Computed values

Within PBE0-D3(BJ), the gas-phase reaction Ge(GeH3)Cl3 → GeCl3 + GeH3 is found to have a bond dissociation enthalpy, ΔH_298 of 273.0 kJ mol⁻¹ and an entropy of reaction, ΔS_rxn (T = 298 K, P = 1 bar) of 166 J/(mol K).
Within ωB97M(2)//PBE0-D3(BJ), the gas-phase reaction Ta(NEt2)5 → Ta(NEt2)4 + NEt2 (remark: not checked against measurements) is found to have a bond dissociation enthalpy, ΔH_298 of 276.6 kJ mol⁻¹.
the gas-phase reaction Mg(tBu)Cl → MgCl + tBu was studied in CCSD(T)//PBE0-D3(BJ) (remark: not checked against measurements), where its bond dissociation enthalpy, ΔH_298 equals 207.2 kJ mol⁻¹.
Within r²SCAN-D4//PBE0-D3(BJ), the gas-phase reaction As(OMe)3 → As(OMe)2 + OMe (remark: not checked against measurements) is found to have a bond dissociation enthalpy, ΔH_298 of 302.9 kJ mol⁻¹.
the gas-phase reaction GaMe2(NCO) → GaMe2 + NCO was studied in PBE0-D3(BJ) (remark: not checked against measurements), where its bond dissociation enthalpy, ΔH_298 equals 448.7 kJ mol⁻¹ and its entropy of reaction, ΔS_rxn (T = 298 K, P = 1 bar) equals 157 J/(mol K).
Within PBE0-D3(BJ), the gas-phase reaction Ge(NiPr2)4 → Ge(NiPr2)3 + NiPr2 (remark: not checked against measurements) is found to have a bond dissociation enthalpy, ΔH_298 of 208.3 kJ mol⁻¹ and an entropy of reaction, ΔS_rxn (T = 298 K, P = 1 bar) of 240 J/(mol K).
the gas-phase reaction GaCl2(NEt2) → GaCl2 + NEt2 was studied in PBE0-D3(BJ) (remark: not checked against measurements), where its bond dissociation enthalpy, ΔH_298 equals 290.7 kJ mol⁻¹ and its entropy of reaction, ΔS_rxn (T = 298 K, P = 1 bar) equals 189 J/(mol K).
Within PBE0-D3(BJ), the gas-phase reaction Zn(nPr)2 → Zn(nPr) + nPr (remark: the same calculation in ωB97M-V missed its lab check) is found to have a bond dissociation enthalpy, ΔH_298 of 267.1 kJ mol⁻¹ and an entropy of reaction, ΔS_rxn (T = 298 K, P = 1 bar) of 199 J/(mol K).